r²SCAN+rVV10 run on O/W(110) with 28.3 O atoms nm⁻² adsorbed on the originally clean surface, surface unit cell of 0.85 nm² (remark: a rebuilt layer, which a real surface needn't reach; from a provisional projection) finished: mean ICOHP of the intact back bonds to W before the modification (surface W bonded to 1 O of the added atoms) = -2.33 eV, mean ICOHP of the intact back bonds to W after the modification (surface W bonded to 1 O of the added atoms) = -2.24 eV